Calculated properties

Compound; Space group; System; Theory; Remark; Result
reaction 1/4 [CuCl]4(g) + SiH(CH3)3(g) → Cu(s) + SiCl(CH3)3(g) + 1/2 H2(g); -; -; RPBE//rev-vdW-DF2; this method missed its lab check, putting depositions too far uphill; "electronic reaction energy -0.82 eV; reaction free energy with each gas at 1 bar (200 °C) -0.86 eV; reaction free energy with each gas at 1 bar (300 °C) -0.87 eV; reaction free energy with each gas at 1 bar (400 °C) -0.88 eV"
the reaction AlI3* + CuCl* → AlClI3* + Cu* on Al/Cu-terminated θ-CuAl2(101); -; -; harmonic transition-state theory on RPBE//rev-vdW-DF2; "the path's real top is probably higher; only an estimate, as no saddle converged; further bonds break past the saddle"; "log10 of the forward rate constant in s⁻¹ (200 °C, per site at unit coverages) 5.4; log10 of the forward rate constant in s⁻¹ (300 °C, per site at unit coverages) 6.5; log10 of the forward rate constant in s⁻¹ (400 °C, per site at unit coverages) 7.3; log10 of the backward rate constant in s⁻¹ (300 °C, per site at unit coverages) 10.6"
thermal ALD, film: Ti5Si3, starting surface: Ti5Si3(0001), mixed Si/Ti termination, pulse sequence: TiI4, SiH3CH3; -; doses: 10 Pa for 2 s then 100 Pa for 10 s, with 5 s purges; a mean-field microkinetic model on r2SCAN+rVV10//rev-vdW-DF2 (worse than guessing on published processes); "this model missed its lab check; saturation is unsure, as dense layers rebuild the surface; no growth of Ti5Si3, with solid SiC favoured; that may be false, as this functional puts deposition too far uphill; not yet steady"; "net Si growth per cycle (300 °C) 0.038 atoms/nm²; net Ti growth per cycle (300 °C) 0.00 atoms/nm²"
hexagonal Ru; P63/mmc; under equibiaxial tensile strain in the (11-20) plane, relaxed along the normal; r2SCAN; past the first instability in r2SCAN; "stiffness of the softest long-wavelength acoustic wave (at 8% biaxial strain) 80.1 GPa; stiffness of the softest long-wavelength acoustic wave (at 12% biaxial strain) 19.6 GPa"
O vacancy binding two H atoms in amorphous In-Ga-Zn-O (In:Ga:Zn = 4:2:3); -; mean value over the sites; r2SCAN + transition-state theory; "a learned potential made the glass; not checked against measurements; in r2SCAN it would probably ionise first at some sites; leaves out hops that are too fast for the theory, which lowers the mean"; log10 of the lowest-barrier hop's rate per second (charge 0, H moves among the metals, at 400 °C) 8.3
adsorbed HCHO → adsorbed CH2 + adsorbed O on Rh(111) bearing 2.5 Me-amd ligands per nm²; -; 1.57 nm² cell, Me-amd: N,N'-dimethylacetamidinate; r2SCAN+rVV10//rev-vdW-DF2; "not checked against measurements; the slab's lower magnetic state isn't used"; reaction energy (each species adsorbed separately) -0.31 eV
amorphous indium zinc oxide with an atomic In:Zn ratio of 1:1; -; "In atom (neighbours O at 2.12, 2.25, 2.26, 2.30 and 2.33 Å; H at 1.79 Å; nearest metal In at 3.15 Å; 1.79 Å from the defect) at interstitial H (charge -1; as H on metal; nearest metals In at 1.8 Å, Zn at 2.6 Å, In at 3.1 Å, Zn at 3.1 Å and Zn at 3.1 Å)"; HSE06 on r2SCAN geometries; "such values missed their lab check, which had only other elements; a learned potential made the glass; usually not the lowest form at this charge"; "quadrupole coupling C_Q of ¹¹⁵In 341 MHz; field-gradient asymmetry η 0.71"
amorphous InGaZnO4 with 6.9 OH per nm²; -; "band of the In-O stretch of OH bonded to Al and In (mixed with the bend of OH bonded to Al and In; the lower in wavenumber of 2 such; one mode per cell) at the reacting site before the step O-H* + O-AlMe2* → (O)2AlMe* + CH4 (earlier: AlMe3 monomer binds at O-H and loses Me as CH4), 1.2 nm² cell"; r2SCAN+rVV10; "such values missed their lab check in r2SCAN+rVV10; one small patch, and a learned potential made the glass; noisy force constants; less sure, as it couples to atoms that were held"; harmonic wavenumber 361 cm-1
Co at the Ir(111)/TiN(001) coincidence interface; -; preferred site, area per solute 1.02 nm², surface cell ratio 16:11, relative rotation 4.3°, residual TiN strain 3.6% / 0.3%; r2SCAN; an idealized interface, with no sites tried inside the TiN; "shortest Co-Ir distance from the solute 2.61 Å; Bader charge of the Co solute 0.61 e; Hirshfeld magnetic moment of the Co solute 1.94 μB; Voronoi volume of the Co solute 13.7 Å³"
bare GaN(10-10) surface; -; "surface Ga atom (bonded to 3 N, and to N of the adsorbate; level with the adsorbate-free surface's top heavy atom) beside intact adsorbed pyridine, surface concentration Γ = 1.01 nm⁻²"; r2SCAN on r2SCAN+rVV10 geometries; -; "Bader charge of Ga (ground state) 1.62 e; Bader charge of Ga (with the core hole, counting its charge) 1.94 e"
a-SiO2 with CH3 bonded to surface Si at 4.1 groups/nm²; -; "N atom (in NH; bonded to H, and to C and Si of the surface) of reacted atomic N (turned into CH3N (with CH3 from the slab, on Si)), surface concentration Γ = 0.69 nm⁻²"; r2SCAN ΔSCF on r2SCAN+rVV10 geometries; "its lab check passed, but had no case like this; one small patch, and a learned potential made the glass; other products may be lower"; core-level N 1s binding energy (from the vacuum level of the adsorbate-free surface, calibrated to one measured line) 404.17 eV
SiH3Cl* → SiH3* + Cl* on Si-terminated C54-TiSi2(111) with preadsorbed CH3 at 10.3 nm⁻²; -; slab area 1.36 × 10⁻¹⁴ cm² per cell; rev-vdW-DF2; "the layer has a lower arrangement that the search missed; the surface itself rearranges; counts from the reactant's rearranged layer; the top may be too high, as its layer is in a higher form than the reactant's; may include a further rebuilding of the surface; the barrier may be too low, as DFT didn't follow the whole path"; "Si-Cl distance in the transition state (breaking bond) 2.89 Å; magnitude of the transition state's imaginary frequency (rigid slab) 83 cm-1; net Bader charge on the adsorbate in the transition state -0.74 e; zero-point correction to the forward barrier -0.02 eV"